cubic BAs in No. 216, -2.4% (001) biaxial strain / GFN1-xTB (tight binding) / strain energy: 16.17 meV/atom / average in-plane normal stress (+ tensile, − compressive): -8.576 GPa
SnTiSi2O8 in I-4m2 / DFT (PBE) (remark: doubtful: it includes the strain energy of another functional's geometry) / formation energy: -2.36 eV/atom
Ti<sub>2</sub>PdCu in No. 25, lattice fixed to that of Ti<sub>2</sub>PdAu / DFT (PBEsol) / average DOS within approximately ±0.2 eV of the Fermi level: 1.121 states/eV per atom / Fermi velocity averaged over the Fermi surface: 2.414 10⁵ m/s
SiO2 in C2/c / PW91 (remark: doubtful) / hole conductivity effective mass (directional harmonic mean): 2.610 m0
InGaSSe in No. 156 / HSE06@PBE / calculated E<sub>g</sub>: 1.39 eV
La<sub>2</sub>TiFeO<sub>6</sub> in No. 148, +2% (0001) biaxial strain / MS2 / net magnetic moment μ: 0.40 μ_B/atom
InAl3O6 in R-3 / MACE-MPA-0 (machine-learned potential) / C44: 88.67 GPa / Poisson's ratio (Hill): 0.288 / longitudinal sound velocity v<sub>l</sub> (polycrystalline): 8.312 km s⁻¹ / v<sub>t</sub> (polycrystal): 4.535 km s⁻¹ / Debye temperature from elastic constants: 703.9 K
Y<sub>2</sub>Ga<sub>3</sub>N<sub>5</sub> in No. 166 / AM05 / average electron effective mass: 0.34 m0
TiNbO4 in Cmmm, -1% biaxial strain in the (100) plane / DFT (PBEsol) / V/N: 10.8 A^3/atom
ordered W<sub>0.5</sub>Mo<sub>0.5</sub>Se<sub>2</sub>, freestanding sheet, +1.5% uniaxial strain along the shortest lattice vector / DFT (PBEsol) / electron affinity χ: 3.75 eV
Mg<sub>4</sub>CdHgAs<sub>4</sub> in No. 6 / DFT (PBEsol) / lowest optical phonon frequency at Γ (imaginary shown as negative): 20.07 1/cm
CoNiSi<sub>4</sub> in No. 123, -1.5% (001) biaxial strain / GFN1-xTB (tight binding) / strain energy: 2.422 meV/atom / average in-plane normal stress (+ tensile, − compressive): -1.670 GPa
Na<sub>2</sub>NbBiO<sub>6</sub> in No. 148 / DFT (PBEsol) / V/N: 12.5 A^3/atom
GaInPSb in No. 25 / DFT-LDA / bulk modulus B<sub>0</sub>: 62 GPa
In4Se3S in P3m1, P3m1 order with 0% unlike pairs / PET-OMat-S+D3(BJ) (machine-learned potential) / bulk modulus B<sub>0</sub>: 28 GPa
WMo2 in P-3m1, +3% uniaxial strain along [0001], other dimensions held / PET-OMat-S (machine-learned potential) / strain energy: 16.84 meV/atom / uniaxial stress (tension positive): 10.80 GPa